Simulation summary

amorphous InGaZnO4 generated with a cooling rate of 270 K/ps, Ga atom (neighbours O at 1.82, 1.85, 1.86 and 1.91 Å; nearest metal In at 3.04 Å; 2.4 Å from the defect) at interstitial H (charge 0; as H on metal; nearest metals Zn at 1.7 Å, Ga at 2.4 Å, Zn at 2.5 Å, Ga at 2.8 Å and In at 3.0 Å) by HSE06 on r²SCAN geometries (remark: a learned potential made the glass; the structure isn't a minimum in HSE06; this form is never the stable one in HSE06) -> net s spin on the atom (in its PAW sphere) -0.003 electrons, net p spin on the atom (in its PAW sphere) -0.003 electrons, net d spin on the atom (in its PAW sphere) 0.003 electrons
amorphous ternary oxide containing gallium and zinc in a mole ratio of 1 to 5, Zn atom (neighbours O at 1.98, 2.01 and 2.02 Å; nearest metal Zn at 2.58 Å; 1.64 Å from the defect) with the most spin in its sphere at an O vacancy (charge +1; the missing O was bonded to 4 Zn; nearest metals Zn at 1.6 Å, Zn at 2.1 Å, Zn at 2.7 Å, Zn at 2.7 Å and Ga at 3.2 Å) by r2SCAN (remark: a learned potential made the glass; this form is never the stable one in HSE06) -> net s spin on the atom (in its PAW sphere) 0.063 electrons, net p spin on the atom (in its PAW sphere) 0.051 electrons, net d spin on the atom (in its PAW sphere) 0.016 electrons
amorphous ternary oxide containing gallium and zinc in a mole ratio of 1 to 1, Zn atom (neighbours O at 1.98, 1.99 and 2.02 Å; H at 1.93 Å; nearest metal Ga at 2.92 Å; 1.77 Å from the defect) at an O vacancy holding one H (charge 0; as H on metal; the missing O was bonded to 2 Ga and 1 Zn; nearest metals Zn at 1.8 Å, Ga at 1.9 Å, Ga at 2.1 Å, Zn at 3.4 Å and Ga at 3.5 Å) by HSE06 on r²SCAN geometries (remark: a learned potential made the glass; this form is never the stable one in HSE06) -> net s spin on the atom (in its PAW sphere) 0.015 electrons, net p spin on the atom (in its PAW sphere) 0.014 electrons, net d spin on the atom (in its PAW sphere) 0.012 electrons
amorphous In-Ga-Zn oxide (In:Ga:Zn = 1:3:2), O atom (neighbours Ga at 1.89 Å (which has 4 O), Ga at 1.94 Å (4 O), In at 2.18 Å (5 O), Zn at 2.28 Å (4 O); 2.11 Å from the defect) at an O vacancy (charge +1; the missing O was bonded to 1 In, 1 Ga and 1 Zn; nearest metals Zn at 1.7 Å, Ga at 1.9 Å, In at 2.6 Å, Ga at 3.0 Å and Ga at 3.0 Å) by r2SCAN (remark: a learned potential made the glass; this form is never the stable one in HSE06) -> net s spin on the atom (in its PAW sphere) 0.008 electrons, net p spin on the atom (in its PAW sphere) 0.039 electrons
amorphous In-Ga-Zn-O (In:Ga:Zn = 2:3:1), Ga atom (neighbours O at 1.84, 1.86, 1.94 and 1.96 Å; nearest metal In at 2.99 Å; 2.01 Å from the defect) at an O vacancy (charge +1; the missing O was bonded to 1 In and 2 Ga; nearest metals Ga at 1.8 Å, Ga at 2.0 Å, In at 2.3 Å, Ga at 3.4 Å and Zn at 3.6 Å) by r2SCAN (remark: a learned potential made the glass; this form is never the stable one in HSE06) -> net s spin on the atom (in its PAW sphere) 0.010 electrons, net p spin on the atom (in its PAW sphere) 0.016 electrons, net d spin on the atom (in its PAW sphere) 0.008 electrons
amorphous Ga2O3, H atom (neighbours Ga at 1.58 Å (which has 3 O); nearest O at 2.79 and 2.94 Å) at an O vacancy holding one H (charge 0; as H on metal; the missing O was bonded to 3 Ga; nearest metals Ga at 1.9 Å, Ga at 2.0 Å, Ga at 2.4 Å, Ga at 3.4 Å and Ga at 3.6 Å) by LAK on r²SCAN geometries (remark: a learned potential made the glass; it may ionize in a larger cell; this form is never the stable one in HSE06) -> net s spin on the atom (in its PAW sphere) -0.015 electrons
amorphous In-Ga-Zn-O (In:Ga:Zn = 1:1:2), O atom (neighbours In at 2.06 Å (which has 5 O), In at 2.10 Å (4 O), In at 2.13 Å (6 O); 3.39 Å from the defect) at an O vacancy (charge +1; the missing O was bonded to 3 In and 1 Zn; nearest metals Zn at 1.9 Å, In at 2.1 Å, In at 2.4 Å, In at 2.7 Å and Zn at 3.6 Å) by r2SCAN (remark: a learned potential made the glass; it may ionize in a larger cell; this form is never the stable one in HSE06) -> net s spin on the atom (in its PAW sphere) 0.006 electrons, net p spin on the atom (in its PAW sphere) 0.053 electrons
amorphous In-Ga-Zn-O (In:Ga:Zn = 1:2:1), Ga atom (neighbours O at 1.82, 1.84, 1.86 and 1.89 Å; nearest metal Ga at 3.07 Å; 4.44 Å from the defect) at an O vacancy (charge +1; the missing O was bonded to 1 In and 2 Ga; nearest metals Ga at 1.7 Å, In at 1.8 Å, Ga at 2.8 Å, Zn at 3.3 Å and Ga at 3.4 Å) by HSE06 on r²SCAN geometries (remark: a learned potential made the glass; this form is never the stable one in HSE06) -> net s spin on the atom (in its PAW sphere) 0.002 electrons, net p spin on the atom (in its PAW sphere) 0.002 electrons, net d spin on the atom (in its PAW sphere) 0.001 electrons
amorphous ternary oxide containing indium and gallium in a mole ratio of 1 to 5, O atom (neighbours Ga at 1.78 Å (which has 3 O), In at 2.09 Å (6 O), In at 2.19 Å (6 O); 3.19 Å from the defect) at an O vacancy holding one H (charge 0; as H on metal; the missing O was bonded to 1 In and 2 Ga; nearest metals In at 1.9 Å, Ga at 2.0 Å, Ga at 2.3 Å, Ga at 3.2 Å and Ga at 3.6 Å) by LAK on r²SCAN geometries (remark: a learned potential made the glass; this form is never the stable one in HSE06) -> net s spin on the atom (in its PAW sphere) 0.002 electrons, net p spin on the atom (in its PAW sphere) 0.046 electrons
amorphous ternary oxide containing gallium and zinc in a mole ratio of 1 to 2, O atom (neighbours Ga at 1.83 Å (which has 3 O), Zn at 1.92 Å (4 O), Zn at 1.97 Å (4 O); 3.63 Å from the defect) at an O vacancy holding one H (charge 0; as H on metal; the missing O was bonded to 1 Ga and 3 Zn; nearest metals Ga at 2.0 Å, Zn at 2.0 Å, Zn at 2.3 Å, Zn at 2.6 Å and Ga at 3.5 Å) by r2SCAN (remark: a learned potential made the glass; this form is never the stable one in HSE06) -> net s spin on the atom (in its PAW sphere) 0.008 electrons, net p spin on the atom (in its PAW sphere) 0.065 electrons
amorphous In-Ga-Zn-O (In:Ga:Zn = 1:3:6), Zn atom (neighbours O at 1.90, 1.92, 1.93 and 1.94 Å; nearest metal Zn at 2.89 Å; 4.36 Å from the defect) at an O vacancy holding two H (charge +1; as two H on metals; the missing O was bonded to 4 Zn; nearest metals Zn at 1.8 Å, Zn at 2.1 Å, Zn at 2.5 Å, Zn at 2.8 Å and Ga at 3.4 Å) by r2SCAN (remark: a learned potential made the glass; the structure isn't a minimum in HSE06; this form is never the stable one in HSE06) -> net s spin on the atom (in its PAW sphere) -0.011 electrons, net p spin on the atom (in its PAW sphere) 0.008 electrons, net d spin on the atom (in its PAW sphere) 0.092 electrons
amorphous In-Ga-Zn-O (In:Ga:Zn = 2:1:3), Zn atom (neighbours O at 1.89, 1.96 and 1.98 Å; nearest metal In at 2.77 Å; 1.91 Å from the defect) with the most spin in its sphere at an O vacancy (charge +1; the missing O was bonded to 3 In and 1 Zn; nearest metals Zn at 1.9 Å, In at 2.1 Å, In at 2.6 Å, In at 2.6 Å and In at 3.2 Å) by HSE06 on r²SCAN geometries (remark: a learned potential made the glass; it may ionize in a larger cell; this form is never the stable one in HSE06) -> net s spin on the atom (in its PAW sphere) 0.067 electrons, net p spin on the atom (in its PAW sphere) 0.063 electrons, net d spin on the atom (in its PAW sphere) 0.006 electrons